1. HfO₂:Sc (Pca2₁, 12.5% cation-site substitution, 3.12% of O sites vacant for charge balance), (111) film at -2% biaxial strain, one quasi-random Hf28Sc4O62 cell: r²SCAN+rVV10 theoretical density 9.861 g/cm3, effective polar-mode frequency 307 cm^-1
2. monoclinic Hf₀.₅Zr₀.₅O₂, space group P21/c, with Ti substituted on 37.5% of the cation sublattice, stress-free, one quasi-random Ti12Hf10Zr10O64 cell: r²SCAN+rVV10 theoretical density 6.811 g/cm3, effective polar-mode frequency 327 cm^-1
3. amorphous solid Rh₈₀P₂₀, melt-quenched: PBEsol (remark: a learned potential made the glass) mass density ρ 10.8 g/cm3
4. wurtzite ZnO containing 16.7 at.% magnesium relative to total cations, stress-free, one quasi-random Zn40Mg8O48 cell: r²SCAN+rVV10 theoretical density 5.285 g/cm3, effective polar phonon frequency perpendicular to the c axis 423 cm^-1, effective polar phonon frequency along the c axis 395 cm^-1
5. zinc- and silicon-codoped wurtzite Al₀.₇₅Sc₀.₂₅N, with 4.17% and 4.17% of cation sites occupied, respectively, stress-free, one quasi-random Al32Sc12Si2Zn2N48 cell: r²SCAN+rVV10 theoretical density 3.489 g/cm3, effective polar phonon frequency perpendicular to the c axis 618 cm^-1, effective polar phonon frequency along the c axis 513 cm^-1
6. t-Hf₀.₅Zr₀.₅O₂:Lu (P42/nmc) with 6.25% Lu on the cation sublattice and 1.56% charge-compensating V_O on the O sublattice, clamped to the polar phase's (111) plane at 0% biaxial strain, in its own lowest orientation, one quasi-random Hf15Zr15Lu2O63 cell: r²SCAN+rVV10 theoretical density 8.406 g/cm3, effective polar-mode frequency 203 cm^-1
7. P21/c-phase Hf₀.₅Zr₀.₅O₂ doped with niobium (12.5% of cation sites), charge-balanced by cation vacancies (3.12% of cation sites), stress-free, one quasi-random Zr14Hf13Nb4O64 cell: r²SCAN+rVV10 theoretical density 7.559 g/cm3, effective polar-mode frequency 344 cm^-1
8. ZrO₂:Mg (Pca2₁, 3.12% cation-site substitution, 1.56% of O sites vacant for charge balance), (111) film at +2% biaxial strain, one quasi-random Zr31MgO63 cell: r²SCAN+rVV10 theoretical density 5.780 g/cm3, effective polar-mode frequency 279 cm^-1